First-principles data

When triclinic SnGeSi2O8 (P1, #1) (uniaxial [001] strain of +1.5%) is calculated with GGA-PBEsol, the average electron effective mass is 1.03 m₀.
When tetragonal Cd2HgS3 (I-4m2, #119) ((001) in-plane biaxial strain of +1%) is calculated with Stillinger-Weber (force field), the mean atomic volume is 25.2 Å³ per atom.